Calculated properties

* fragmentation of surface-bound Mo(OH)N into surface-bound MoN and OH on the (001) face of beta-Mo₂N terminated by molybdenum and nitrogen: harmonic transition-state theory on optB88-vdW//rev-vdW-DF2 (remark: the same calculation in rev-vdW-DF2 missed its lab check on barriers) log10 of the forward rate constant in s⁻¹ (200 °C) -1.1, log10 of the forward rate constant in s⁻¹ (300 °C) 1.3, log10 of the forward rate constant in s⁻¹ (400 °C) 2.9, log10 of the backward rate constant in s⁻¹ (300 °C, per site at unit coverages) 9.6
* initially bare W(110), after adsorbing 3.5 O per nm², removal of one surface atom as WO2(g), 0.85 nm² cell: RPBE//r2SCAN+rVV10 (remark: not checked against measurements; an upper bound) removal energy (at the easiest site found, with any ligands taken from the surface) 8.70 eV
* fluorinated monoclinic HfO2(-111), with 18.3 F per nm², band of the Hf-F stretch of F bonded to two Hf (mixed with the antisymmetric Hf-F stretch of F bonded to three Hf; skeletal bend at Hf bonded to five F and three O; 6 modes per cell), 1.3 nm² cell: r2SCAN+rVV10 (remark: such values missed their lab check in r2SCAN+rVV10; less sure, as it couples to atoms that were held) harmonic wavenumber of the band's lowest mode 539 cm-1, harmonic wavenumber of the band's highest mode 565 cm-1
* gaseous MgPh2: PBE0-D3(BJ) Mg-C distance (centre to ligand) 2.079 Å, intrinsic atomic orbital charge on the central Mg 1.41 e, Bader charge on the central Mg 1.58 e
* aqueous cleavage of the Si-Si bond of Si(SiH3)(PH2)(OH)-SiH3 (a cluster model of silicon with phosphorus) by HF2⁻, 3 further explicit waters, etchant at 1 mol/L, associative path: r2SCAN-D4/SMD//B3LYP-D4 (remark: this method missed its lab check; the change with temperature is unreliable) log10 of the Eyring rate per bond in s⁻¹ (80 °C, 1 mol/L of etchant) 0.5
* Ti(CH3)CpCl2 adsorbed on Al-terminated Al3Ti(110): optB88-vdW//rev-vdW-DF2 (remark: the same calculation in rev-vdW-DF2 missed its lab check) formation energy (against Ti(s), CH4(g), HCl(g) and H2(g)) 1.70 eV
* a single Mo adatom on bare ZrN(100): r2SCAN+rVV10 (remark: this method missed its lab check on metal adatoms; the program warned about an electronic state) adsorption energy from the free atom (negative if bound) -2.611 eV
* diamond cubic Si (Fd-3m), S on Si's site, charge +2, no free-carrier scattering, 1e20 defects/cm³, 300 K, relaxation-time approximation: PBEsol (partly with r2SCAN force constants) + T-matrix and Boltzmann transport (remark: the same calculation in r2SCAN missed its lab check on dopants that give free carriers; from a small supercell, whose images affect the defect strongly) phonon frequency (below which 50% of the heat is carried) 1.9 THz, phonon mean free path (below which 50% of the heat is carried) 940 nm
* MgCl2(10-14), reaction Mg* + 2 Cl* + Hacnac(g) → Mg vacancy + MgCl(acnac)(g) + HCl(g) (acnac = 4-iminopent-2-en-2-olate) at a top Mg atom (originally bonded to 5 Cl), 1.56 nm² cell: RPBE//r2SCAN+rVV10 (remark: r2SCAN+rVV10 missed its lab check on which materials etch) overall reaction energy per atom removed 1.68 eV
* SiMe3(NMe2) adsorbed on bare monoclinic ZrO2(-111), coverage 0.75 per nm², intact: r2SCAN+rVV10 (remark: not checked against measurements) adsorption energy (negative if bound) -1.34 eV
* elementary step CCC* → C2* + C* on TaSi₂(101̄2) with Si termination: RPBE//rev-vdW-DF2 (remark: not checked against measurements; the surface itself rearranges) reaction energy (each species adsorbed separately) 0.88 eV
* α-AlF₃(011̄2), 5c site, top Al atom (originally bonded to 5 F) carrying 1 Me2amd (the surface has 1 F fewer; Me2amd = N,N'-dimethylacetamidinate), 1.92 nm² cell: r2SCAN+rVV10 Bader charge of the Al atom 2.64 e, total Bader charge of the ligands -0.75 e, outward displacement of the Al atom 0.26 Å, length of the Al atom's shortest bond to the surface 1.79 Å, number of the Al atom's remaining bonds to the surface 5
* gaseous Co(O)H⁺, quartet, rearranged, cation of: hydridooxocobalt: ωB97X-D3(BJ) Hirshfeld charge on the Co atom 1.03 e, Hirshfeld charge on the O atom -0.26 e, Hirshfeld charge on the H atom 0.22 e, Hirshfeld spin population on the Co atom 2.65, Hirshfeld spin population on the O atom 0.34, Hirshfeld spin population on the H atom 0.01
* gaseous AlH(CH3)Cl: ωB97X-D3(BJ) dipole moment 1.95 D
* 4H-carborundum, complex of H at an interstitial site and H at an interstitial site, 4H polytype, charge 0, atom: Si with 4 C at 1.87 to 1.92 Å, 1.9 Å from the defect: r2SCAN ΔSCF (remark: such values missed their lab check; the frozen core may make Si's shifts 10 to 20% too large) core-level Si 2p binding-energy shift (relative to the same site in the perfect crystal) 0.07 eV, core-level Si 2p binding-energy shift (relative to the mean over Si's sites in the perfect crystal) 0.09 eV, initial-state part of the Si 2p shift (relative to the same site in the perfect crystal) 0.12 eV, final-state (screening) part of the Si 2p shift (relative to the same site in the perfect crystal) -0.05 eV
* surface reaction SiH₂F₂* → SiH₂F* + F* on the Si-terminated IrSi(011) surface (axes b < a < c): optB88-vdW//rev-vdW-DF2 (remark: the same calculation in rev-vdW-DF2 missed its lab check; the path may rise further; only an estimate, as no saddle converged) activation barrier from the adsorbed reactant 0.61 eV, energy of the transition state relative to the gas-phase reactant 0.28 eV